GLLB-SC gives Tl2SnCl6 (thallium hexachlorostannate) (Fm-3m, #225) (-1.2% biaxial strain in the (001) plane) a theoretical Eg^dir of 4.466 eV.
HSE06@PBE gives Ba4Bi2O (I4/mmm) a theoretical Eg^dir of 1.059 eV.